Computed values

Within r2SCAN with HSE06 band edges, a Cu monovacancy (v_Cu) in CuMgVO4 (space group No. 63) (remark: further charges may be stable) is found to have a PL FWHM (300 K, electron capture, initial charge 0) of 0.37 eV.
An O monovacancy (V_O) in Hf3ZrO8 (space group No. 1) (crystallographic site 1a located at 0.34, 0.64, 0.6) was studied in r2SCAN with HSE06 band edges (remark: further charges may be stable), where its full width at half maximum of the emission band at room temperature for hole capture at charge +1 equals 0.62 eV.